Crystal; Space group; System; Functional; Orientationally averaged effective hole mass (harmonic average) [m0]; Energy relative to the unstrained structure [meV per atom]; Average in-plane stress (tensile positive) [GPa]
LiAg3O2 (lithium silver oxide); Ibam; ε_biax = -1% in the (001) plane; DFT-PBE; 0.558; 1.256; -1.216